Calculated properties

crystal & symmetry & system & method & remark & result \\
\hline
h-boron nitride & - & Si_B-Mg_B, at the measured lattice, charge +1, spin 1/2, about C1 symmetry, nucleus: Si with 4 N at 1.63 to 1.99 Å, part of the defect, 4.05 Å from the atom with the most spin & HSE & - & net spin on the atom (in its Voronoi cell) 0.009 electrons; net s spin on the atom (in its PAW sphere) 0.001 electrons; net p spin on the atom (in its PAW sphere) 0.005 electrons; net d spin on the atom (in its PAW sphere) 0.004 electrons \\
the aqueous cleavage of the Si-Ge bond of Si(SiH3)2(OH)-GeH3 (a cluster model of SiGe) by OH⁻ & - & 3 further explicit waters, etchant at 1 mol/L, associative path & r²SCAN-D4/SMD//B3LYP-D4 & this method missed its lab check; the change with temperature is unreliable; ωB97M-V's barriers for Ge and SiGe are far above those from measured etch rates & log10 of the Eyring rate per bond in s⁻¹ (80 °C, 1 mol/L of etchant) 4.9 \\
reaction SiH3CH3* → SiH2CH3* + H* on Ni/Si-terminated NiSi(111) with 1.9 dmap (1-dimethylamino-2-propoxide) per nm² preadsorbed & - & 1.54 nm² cell, dmap: 1-dimethylamino-2-propoxide & r²SCAN+rVV10//rev-vdW-DF2 & not checked against measurements; an adsorbed state may be short-lived; the layer rearranges into a lower form than its reference; the layer has a lower arrangement that the search missed & reaction energy (each species adsorbed separately) -1.46 eV \\
clean Ru(0001) & - & band of the C-C stretch of CH2 bonded to C and two Ru (mixed with the scissor of CH2 bonded to C and two Ru; one mode per cell) at the reacting site after the step Et* → CH2=CH2* + H* (earlier: Et is adsorbed alone), A_cell = 1.0 nm² & rev-vdW-DF2 & such values missed their lab check in r2SCAN+rVV10; the product may have lower forms & harmonic wavenumber 1065 cm-1 \\
amorphous gallium zinc oxide with an atomic Ga:Zn ratio of 1:2 & - & O atom (bonded to 1 Ga and 2 Zn at 1.83 to 1.93 Å), sample 3, generated by quenching, no defect introduced & HSE06 on r²SCAN geometries & such values missed their lab check; a learned potential made the glass & quadrupole coupling C_Q of ¹⁷O 4.76 MHz \\
Ti at the coincidence boundary between Ru (0001) and trigonal α-quartz SiO2 (0001) terminated by O & - & one solute per 0.82 nm² of interface, lattice-matched at 13:4 surface cells with a 13.9° twist, mismatch strain of -0.9% and -0.9% taken up by SiO2 & GGA-PBEsol & not checked against measurements; an idealized interface, with no sites tried inside the SiO2 & segregation energy from a substitutional site in bulk Ru (negative if bound) (most stable site) -2.95 eV \\
clean GaN(10-10) surface & - & neutral Sb atom on N's site, lateral cell area of 1.32 nm² & r²SCAN+rVV10 & - & mean length of the Sb atom's bonds to the host (in the top atomic layer) 2.60 Å; mean length of the Sb atom's bonds to the host (in the fourth atomic layer) 2.55 Å; mean length of the Sb atom's bonds to the host (in the sixth atomic layer) 2.54 Å \\
layer of atomic N on the Si-terminated hexagonal MoSi2(10-11) surface & - & 5.6 × 10¹⁴ N atoms/cm² & r²SCAN+rVV10 on rescaled rev-vdW-DF2 geometries & the same calculation in rev-vdW-DF2 missed its lab check on pure metals; the layer reconstructs the surface, and other reconstructions may be lower; metastable, as a structure with another adatom moved lies lower & mean adsorption energy per N atom (N taken from gaseous NH3 minus 3/2 H2, negative if exothermic) 0.14 eV \\
chlorine interstitial (Cl_i) in a-In-Ga-Zn-O with In:Ga:Zn = 2:2:1 & - & - & HISS & a learned potential made the glass; not checked against measurements; a lower hop is often missed; one hop doesn't show how mobile it is & standard deviation over sites of the lowest single-hop barrier (charge -1, Cl moves to another place) 0.52 eV \\
corundum (aluminum oxide) & - & vanadium dopant on an Al site, spin magnetic moments of 1 and 2 μB in charge states +1 and 0, respectively & DD-r²SCAN & such barriers missed their lab check, and real ones can be far lower & Marcus capture barrier (hole capture at charge 0) 0.68 eV \\
ordered Hf0.5Zr0.5O2 & Pc, No. 7 & Ta_Hf-La_Hf, polar orthorhombic phase, Hf and Zr in alternate (001) planes, charge -1, spin 1/2, about C1 symmetry, nucleus: Zr with 7 O at 2.04 to 2.26 Å, 3.45 Å from the atom with the most spin & r²SCAN on HSE06 geometries & hardly checked against measurements for such a metal; the isotropic part lacks core polarization; in a test radical the isotropic part was over 25% off the all-electron value & axial ⁹¹Zr hyperfine coupling b (A∥ = a + 2b) -0.63 MHz \\
amorphous indium zinc oxide with an atomic In:Zn ratio of 2:1 & - & Zn atom (bonded to 4 O at 1.90 to 2.02 Å) (the lower in coupling of 2 such), sample 8, generated by quenching, no defect introduced & HSE06 on r²SCAN geometries & such values missed their lab check; a learned potential made the glass; the sign means little, as η is near 1 & quadrupole coupling C_Q of ⁶⁷Zn -20.7 MHz \\
amorphous GeSe & - & reaction Ge-Se + H2O → Ge-OH + H-Se of one molecule with one Ge-Se bond, at one 2.37 Å bond picked as typical, with the attacked Ge bonded to 2 Se and 2 Ge, and the leaving Se to 2 Ge at an angle of 107° to the bond, before the molecule comes & r²SCAN+rVV10 & a learned potential made the glass & Bader charge of the attacked Ge 0.53 e; Bader charge of the leaving Se -0.63 e \\
sphalerite-type BeO with Mg occupying 50% of the cation sublattice & - & zero stress, one Be24Mg24O48 special quasirandom structure (SQS) & GGA-PBEsol & the same calculation in HSE06 missed its lab check & calculated band gap (counting any defect levels) 4.4 eV \\
amorphous In-Ga-Zn oxide (In:Ga:Zn = 1:3:6) & - & O atom (bonded to 1 In, 1 Ga and 1 Zn; 3.22 Å from the defect) at interstitial H (charge -1; as H on metal; nearest metals Zn at 1.6 Å, Zn at 1.7 Å, Zn at 2.9 Å, Zn at 3.1 Å and Zn at 3.2 Å) & HSE06 on r²SCAN geometries & such values missed their lab check; a learned potential made the glass; usually not the lowest form at this charge; includes a lasting rearrangement of the glass & quadrupole coupling C_Q of ¹⁷O 6.37 MHz \\
amorphous HfAl2O5 with one added Al atom & - & Fermi level at the middle of the band gap & r²SCAN & not checked against measurements; a learned potential made the glass & most stable charge state 3 e \\
MgAl2O4 (amorphous) & - & one N2 molecule, transition-state structure in one cell's limiting constriction, whose centre lies 1.59 Å from the nearest atom of the undistorted network, shortest contact 2.17 Å from guest N to host Mg & r²SCAN+rVV10 & a learned potential made the glass; bonds of the glass change; what the saddle joins is unconfirmed; a lower path may be missing; the top is approximate, as no saddle converged & Bader charge of the molecule -0.19 e; bond length in the molecule 1.115 Å; largest displacement of an atom of the glass 1.12 Å; strain energy of the glass 2.79 eV \\
adlayer of CH3O on the Al-terminated (10-11) surface of Ni2Al3 & - & lateral cell area: 1.21 nm² & optB88-vdW//rev-vdW-DF2 & not checked against measurements & mean formation energy per adsorbate (0.8 per nm², against CH4(g), H2O(g) and H2(g)) -0.94 eV; mean formation energy per adsorbate (2.5 per nm², against CH4(g), H2O(g) and H2(g)) -0.84 eV; mean formation energy per adsorbate (4.1 per nm², against CH4(g), H2O(g) and H2(g)) -0.78 eV; mean formation energy per adsorbate (5.8 per nm², against CH4(g), H2O(g) and H2(g)) -0.72 eV \\
Si(OH)3-SiH(SiH3)2 + CH3CO3H reaction (aqueous Si-Si oxidation, cluster model of Si) & - & 3 extra explicit H2O, [etchant] = 1 M, multistep oxidation pathway & r²SCAN-D4/SMD//B3LYP-D4 & this method missed its lab check & Gibbs energy of the reactant complex relative to the separated reactants (25 °C) 7.6 kJ/mol; Gibbs energy of the first transition state relative to the separated reactants (Si-O forms and H transfer, 25 °C) 58.8 kJ/mol; Gibbs energy of the first intermediate relative to the separated reactants (adduct, 25 °C) 41.9 kJ/mol; Gibbs energy of the second intermediate relative to the separated reactants (adduct, 25 °C) 35.2 kJ/mol; Gibbs energy of the third transition state relative to the separated reactants (Si-O forms, Si-Si breaks, O-O breaks and H transfer, 25 °C) 27.8 kJ/mol; Gibbs energy of the product complex relative to the separated reactants (25 °C) -505.9 kJ/mol \\
aqueous cleavage of the Si-O bond of Si(CH=CH2)(CH3)2-OSiH3 (a cluster model of a silylated oxide or low-k film) by OH⁻ & - & 3 extra explicit H2O, [etchant] = 1 M, associative pathway & ωB97M-V/SMD//B3LYP-D4 & this method missed its lab check & electronic energy of the reactant complex relative to the separated reactants -30.0 kJ/mol; electronic energy of the first transition state relative to the separated reactants (Si-O forms) -5.0 kJ/mol; electronic energy of the intermediate relative to the separated reactants (adduct) -22.0 kJ/mol; electronic energy of the second transition state relative to the separated reactants (Si-O breaks) -15.5 kJ/mol; electronic energy of the product complex relative to the separated reactants -69.3 kJ/mol \\
gas-phase reaction Ta(CH3O)2I3 + CH3OH → Ta(CH3O)3I2 + HI & - & - & transition-state theory with Eckart tunneling on PBE0-D3(BJ)//ωB97X-D3(BJ) & the same calculation in ωB97M-V missed its lab check on rates; overstated, as the saddle lies below the reactants & log10 of the rate constant in cm³ molecule⁻¹ s⁻¹ (100 °C, high-pressure limit) -15.1; log10 of the rate constant in cm³ molecule⁻¹ s⁻¹ (200 °C, high-pressure limit) -15.0; log10 of the rate constant in cm³ molecule⁻¹ s⁻¹ (300 °C, high-pressure limit) -15.0; log10 of the rate constant in cm³ molecule⁻¹ s⁻¹ (400 °C, high-pressure limit) -14.9 \\
unfunctionalized (10-10) face of ZnO in the wurtzite structure & - & Cl atom (bonded to 2 Zn of the surface) of reacted SiMe3Cl (split into C3H9Si (on O) and Cl (on Zn)), coverage 0.75 × 10¹⁴ cm⁻² & HSE06 ΔSCF on r²SCAN+rVV10 geometries & not checked against measurements; other products may be lower & core-level Cl 2p3/2 binding-energy shift (relative to Cl bonded to Si in gaseous SiMe3Cl) -1.60 eV \\
titanium disilicide & Fddd, No. 70 & Os_Si defect & r²SCAN & - & Bader charge of Os -1.31 e; magnetic moment of Os 0 μB; relaxation volume 3.5 Å³; shortest Os-Si distance 2.55 Å; shortest Os-Ti distance 2.56 Å \\
Nb in place of one W atom 1.2 Å below the Si-terminated tetragonal WSi2(112) surface & - & - & r²SCAN+rVV10 on rescaled rev-vdW-DF2 geometries & the same calculation in rev-vdW-DF2 missed its lab check on pure metals & substitution energy (Nb taken from solid Nb, W returned to solid W) -0.58 eV; segregation energy (from the like site 5.1 Å deep, negative if this site is favored) -0.28 eV \\